Simulation summary

GaSb, silicon–vacancy complex (Si<sub>Sb</sub>–V<sub>Ga</sub>)
functional: HSE
remark: Si_Sb–v_Ga can rearrange into a lower defect
(-1/-2) defect level above the top of the valence band: 0.24 eV
(-1/-2) defect level below the bottom of the conduction band: 0.52 eV
(-2/-3) defect level above the top of the valence band: 0.60 eV
(-2/-3) defect level below the bottom of the conduction band: 0.15 eV

CsErCdTe<sub>3</sub> (space group Cmcm, No. 63), lithium incorporated on the cadmium sublattice (Li<sub>Cd</sub>)
functional: r2SCAN+rVV10 with HSE06 band edges
remark: 4f levels left out
(0/-1) defect level above the top of the valence band: 0.05 eV
(0/-1) defect level below the bottom of the conduction band: 2.15 eV

GaAl2Sb3 (space group Cc), Sb on Al's site, site 4a at 0.0 0.42 1.0
functional: r2SCAN+rVV10 with HSE06 band edges
(-1/-2) defect level above the top of the valence band: 1.46 eV
(-1/-2) defect level below the bottom of the conduction band: 0.13 eV

Tb<sub>2</sub>S<sub>3</sub> (space group Pnma, No. 62), magnesium incorporated on the terbium sublattice (Mg<sub>Tb</sub>), site 4c at 0.01 0.25 0.19
functional: HSE
remark: 4f levels left out
(+1/-1) defect level above the top of the valence band: 0.43 eV
(+1/-1) defect level below the bottom of the conduction band: 0.89 eV

wurtzite AlN (space group P63mc), Hf on Al's site next to Sc on Al's site
functional: r²SCAN
(+1/0) defect level above the top of the valence band: 3.84 eV
(0/-1) defect level above the top of the valence band: 4.59 eV

wurtzite-stannite Cu<sub>2</sub>HgGeS<sub>4</sub> (space group Pmn2<sub>1</sub>, No. 31), antimony incorporated on the germanium sublattice (Sb<sub>Ge</sub>)
functional: r2SCAN with HSE06 band edges
(+1/0) defect level above the top of the valence band: 0.89 eV
(+1/0) defect level below the bottom of the conduction band: 0.29 eV

Ba<sub>3</sub>(BO<sub>3</sub>)P (space group P6<sub>3</sub>/mmc, No. 194), phosphorus vacancy (V<sub>P</sub>)
functional: DD-RSH-CAM
remark: further charges may be stable
(+3/+2) defect level above the top of the valence band: 0.02 eV
(+3/+2) defect level below the bottom of the conduction band: 2.86 eV
(+2/+1) defect level above the top of the valence band: 1.17 eV
(+2/+1) defect level below the bottom of the conduction band: 1.71 eV

stibnite (Sb<sub>2</sub>S<sub>3</sub>), sulfur vacancy (V<sub>S</sub>), site 4c at 0.2 0.25 0.31
functional: HSE
remark: further charges may be stable
(+2/0) defect level above the top of the valence band: 1.25 eV
(+2/0) defect level below the bottom of the conduction band: 0.59 eV